{"compound": "WCo₂Si₆", "space_group": "C222", "method": "r²SCAN", "average volume per atom [Å3/atom]": 12.3}